DFT results

r2SCAN molecular dynamics gives the recoil ejection of SiO from the surface of H-capped Si0.5Ge0.5(100)-(2×1) surface (one H per dimer atom) to which 0.8 O per nm² have been added (single trajectory, E_recoil = 10.31 eV, SiO with its bridging ligands kicked collectively along the outward normal, 3 Si–Ge + 1 O–Si bonds to the surface, Si depth 2.83 Å below the top atom, cell area 1.22 nm², 0 K) a pull-back force on SiO at 87.3 fs of 0.18 eV/Å, a pull-back force on SiO at 105.3 fs of 0.30 eV/Å, a pull-back force on SiO at 123.3 fs of 0.22 eV/Å, a pull-back force on SiO at 142.8 fs of 0.02 eV/Å and a pull-back force on SiO at 162.3 fs of 0.03 eV/Å.